{"compound": "Li2Ta3N5", "space_group": "C2/m", "method": "r²SCAN", "mean Bader basin volume (Li) [Å³]": 2.8, "mean Bader basin volume (Ta) [Å³]": 10.1, "mean Bader basin volume (N) [Å³]": 12.7}